Calculated properties

amorphous Si3N4 film surface with NH2 and NH site densities of 4.3 and 4.3 nm⁻², respectively, reaction NH2* + ethanedithiol → C2H5S2* + NH3 (ethanedithiol = 1,2-ethanedithiol), 1.16 nm² supercell, gas pressure 10 Pa | transition-state theory on rev-vdW-DF2//r2SCAN+rVV10 (remark: this method missed its lab check on sticking probabilities; a higher saddle may lie on the way; its edge-sharing tetrahedra may be unusually reactive; one patch of a glass that a learned potential made; the saddle covers only part of the step; the slab has a lower form) | activation energy for reaction out of the adsorbed state from the Arrhenius equation at 250 °C 0.88 eV | decadic logarithm of the rate coefficient in s⁻¹ for reaction out of the adsorbed state at 250 °C 2.5 | log10(k_rev/s⁻¹) at 250 °C 12.3 | log10 of the reactive uptake coefficient at 250 °C -7.9